DFT results

[r²SCAN+D3(BJ)-ATM] (010)-oriented Ti2K2O5 surface (C2/m), 3.8 Å thick film (remark: doubtful: it includes the strain energy of another functional's geometry): surface energy = 0.64 J m⁻²
[LDA] CrRu2 (C2/m), (100) surface, 18.5 Å film (remark: doubtful: it includes the strain energy of another functional's geometry): surface energy = 3.23 J m⁻²